Calculated properties

thallium calcium sulfide Tl2CaS2 (R-3m, rhombohedral) by HSE06 → Nv*K* for holes (HSE06) 1.3, smallest principal hole effective mass (HSE06) 0.17 m₀, HSE06 hole effective mass along the heaviest direction 0.68 m₀, minimum same-k energy spacing between the topmost valence band and the next near the valence band maximum in HSE06 1.29 eV, assured Nv*K* for holes (HSE06) 1.3, assured DOS mass md* for holes from HSE06 0.41 m₀